orthorhombic Sc3NiAs2 (No. 62) by r2SCAN → G 61 GPa, Young's modulus (Y) 152 GPa
Sn2SeS (Pmc21) by r2SCAN+rVV10 → G 21 GPa, Young's modulus (Y) 51 GPa
trigonal SrZn2N2 (No. 164) by r2SCAN → G 83 GPa, Young's modulus (Y) 203 GPa
monoclinic CaLaNiFeO6 (No. 7) by r2SCAN → G 82 GPa, Young's modulus (Y) 212 GPa
rhombohedral CaMg2Ni9 (No. 166) by r2SCAN → G 69 GPa, Young's modulus (Y) 176 GPa
cubic Sc3ZnC (No. 221) by r2SCAN → G 73 GPa, Young's modulus (Y) 177 GPa
TiIn (P4/mmm) by r2SCAN → G 57 GPa, Young's modulus (Y) 143 GPa
Ge3Te4 (R-3m) by r2SCAN+rVV10 → G 8 GPa, Young's modulus (Y) 24 GPa